{"compound": "Ni2Si", "space_group": "Pnma", "system": "Na migration by the vacancy mechanism, on Ni's site, paired with a vacancy of Ni, axes b < a < c", "method": "r²SCAN", "remark": "this method missed its lab check", "extrinsic diffusion activation energy (fixed vacancy concentration) [eV]": 1.22}
{"compound": "NNb", "space_group": "P-6m2, no. 187", "system": "vacancy-assisted Sb migration, N-site substitutional–vacancy pair, vacancy also on the N site", "method": "r²SCAN", "remark": "this method missed its lab check; a structure wasn't relaxed in its final electronic state", "extrinsic diffusion activation energy (fixed vacancy concentration) [eV]": 3.72}
{"compound": "Nb2N", "space_group": "P-31m", "system": "Os migration by the vacancy mechanism, on Nb's site, paired with a vacancy of Nb", "method": "PBEsol on r2SCAN geometries", "remark": "the same calculation in r2SCAN missed its lab check", "extrinsic diffusion activation energy (fixed vacancy concentration) [eV]": 2.73}
{"compound": "AlOs", "space_group": "Pm-3m, no. 221", "system": "vacancy-assisted Ni migration, Al-site substitutional–vacancy pair, vacancy also on the Al site", "method": "optB86b-vdW on r2SCAN geometries", "remark": "the same calculation in r2SCAN missed its lab check; an upper bound", "extrinsic diffusion activation energy (fixed vacancy concentration) [eV]": 3.45}